h-BN (P63/mmc), B on N's site next to interstitial H, at the measured lattice, charge 0, spin 1/2, about Cs symmetry, nucleus: B with 3 N at 1.44 to 1.45 Å, 3.96 Å from the atom with the most spin, mean of 2 alike / DFT-HSE06 (remark: in a test radical the isotropic part was over 25% off the all-electron value) / isotropic ¹¹B hyperfine coupling a 8.75 MHz / axial ¹¹B hyperfine coupling b (A∥ = a + 2b) 1.38 MHz
carbon (C) (Fd3̄m), complex formed by a substitutional tin atom and a substitutional boron atom (Sn_C–B_C), charge 0, spin 1/2, about C3v symmetry, nucleus: B with 3 C at 1.54 Å and 1 Sn at 1.94 Å, part of the defect and with the most spin / DFT-HSE06 (remark: in a test radical the isotropic part was over 25% off the all-electron value) / isotropic ¹¹B hyperfine coupling a 77.9 MHz / axial ¹¹B hyperfine coupling b (A∥ = a + 2b) 30.5 MHz
4H-silicon carbide, complex formed by beryllium substituting for silicon and boron substituting for carbon (Be_Si–B_C), 4H polytype, charge -2, spin 1/2, on the hexagonal site of Si and the quasi-cubic site of C, about Cs symmetry, nucleus: B with 3 Si at 1.91 Å and 1 Be at 2.12 Å, part of the defect and with the most spin / r²SCAN on HSE06 geometries (remark: in a test radical the isotropic part was over 25% off the all-electron value) / isotropic ¹¹B hyperfine coupling a 98.5 MHz / axial ¹¹B hyperfine coupling b (A∥ = a + 2b) 31.9 MHz
sinoite (disilicon dinitride oxide), complex formed by boron substituting for silicon and boron substituting for silicon (B_Si–B_Si), charge -1, spin 1/2, about C1 symmetry, nucleus: B with 1 O at 1.47 Å and 3 N at 1.55 to 1.69 Å, part of the defect, 1.69 Å from the atom with the most spin / DD-PBE0 on HSE06 geometries / isotropic ¹¹B hyperfine coupling a -17.1 MHz / axial ¹¹B hyperfine coupling b (A∥ = a + 2b) 2.06 MHz / quadrupole coupling eQVzz/h of ¹¹B 0.87 MHz / net spin on the atom (in its Voronoi cell) -0.012 electrons
wurtzite AlN (P63mc), B on Al's site next to Si on Al's site, charge 0, spin 1/2, about C1 symmetry, nucleus: B with 3 N at 1.59 Å and 1 Al at 2.46 Å, part of the defect and with the most spin / r²SCAN on HSE06 geometries (remark: in a test radical the isotropic part was over 25% off the all-electron value) / isotropic ¹¹B hyperfine coupling a 134 MHz / axial ¹¹B hyperfine coupling b (A∥ = a + 2b) 34.0 MHz